{"formula": "SiH3SiH2 adsorbed on Ru(10-11)", "xc": "optB88-vdW//rev-vdW-DF2", "remark": "the same calculation in rev-vdW-DF2 missed its lab check; some starts fell apart, so it may be short-lived", "formation energy (against SiH4(g) and H2(g)) [eV]": -2.54}